Simulation summary

InGaPAs [P3m1, No. 156], (10$\bar{1}$0) in-plane biaxial strain of -1.6% / r2SCANh / calculated lowest direct band-gap energy E$_{dir}$ 0.943 eV
B$_{4}$PAsSb$_{2}$ [Pmm2, No. 25], at p = 12 GPa / DFT (r2SCAN) / cell volume per atom 14.1 Å^3/atom
ScSb$_{2}$Se$_{3}$SBr [Cm, No. 8] / DFT (PBEsol) (remark: doubtful) / static relative permittivity 43.9
CdCuTeF [P4/nmm] / SCAN+rVV10 / electronic density of states near the Fermi level (within about 0.2 eV) 0.249 states/eV per atom
WC-type MoN [P-6m2] / PET-OMAD-S (machine-learned potential) / elastic constant C$_{44}$ 97.27 GPa / Hill-averaged Poisson ratio 0.336 / aggregate compressional wave velocity V$_{P}$ 7.265 km/s / isotropic aggregate V$_{S}$ 3.613 km/s / θ$_{D}$ from the mean sound velocity 562.3 K
Ga$_{3}$AlP$_{2}$As$_{2}$ [P3m1, No. 156], uniaxial strain ε = +2.4% along [1$\bar{1}$00] / GFN1-xTB (tight binding) / energy difference ΔE with respect to the unstrained lattice 3.646 meV atom⁻¹ / tension-positive uniaxial stress 2.174 GPa
Ba$_{2}$Sr$_{2}$Cu intermetallic [P4/mmm, No. 123] / rMS-RPBEl / formation enthalpy 0.02 eV/atom
CsAu2RhCl6 [R-3] / DFT (PBEsol) / softest optical mode frequency at q = 0 (negative if unstable) 33.77 1/cm
lithium magnesium hydride LiMgH$_{3}$ [R3c, No. 161] / hybrid DFT (HSE06) / calculated lowest direct band-gap energy E$_{dir}$ 5.451 eV
TaZr2CN2 [Imm2] / PET-OMAD-S (machine-learned potential) / incompressibility 258 GPa
rubidium orthoarsenate [P6$_{3}$, No. 173] / DFT (r2SCAN) / static relative permittivity 4.8
YAgTe2 [P212121] / PET-OMat-S (machine-learned potential) / incompressibility 38 GPa
Pt$_{3}$Rh intermetallic [Pm$\bar{3}$m, No. 221], at p = 6 GPa / vdW-DF-C09 / electronic density of states near the Fermi level (within about 0.2 eV) 1.766 states/eV per atom / mean carrier speed at the Fermi energy 3.226 10⁵ m/s
10H-silicon carbide [P3m1, No. 156], uniaxial strain ε = +0.5% along [0001] / DFT (r2SCAN) / energy difference ΔE with respect to the unstrained lattice 0.455 meV atom⁻¹ / tension-positive uniaxial stress 2.810 GPa
HgZn$_{4}$STe$_{4}$ [R3m, No. 160] / DFT (r2SCAN) / unit-cell parameter a 4.287 angstrom / c-axis lattice parameter 52.76 angstrom / mass per unit volume 5.960 g/cc / mean nearest-neighbour distance 2.577 angstrom / shortest bond length from Te to its first coordination sphere 2.630 angstrom / largest Te–ligand distance in the first coordination shell 2.780 angstrom
Mo$_{4}$Si$_{2}$CN [P$\bar{3}$m1, No. 164], lattice fixed to that of Ti$_{4}$Si$_{2}$CN / DFT (r2SCAN) / mean nearest-neighbour distance 2.254 angstrom / average distance from the Mo site to its 3 nearest neighbors 2.141 angstrom